First-principles data

adsorbed CH2OH on the rhodium (111) surface already bearing 1.9 methylcyclopentadienyl groups per square nanometer, in-plane cell area 1.57 nm²
functional: rev-vdW-DF2
shortest C–Rh bond length between adsorbate and surface: 2.06 Å
shortest O–Rh bond length between adsorbate and surface: 2.35 Å
internal C-H bond length of the adsorbate: 1.10 Å
internal C-O bond length of the adsorbate: 1.46 Å
internal O-H bond length of the adsorbate: 0.99 Å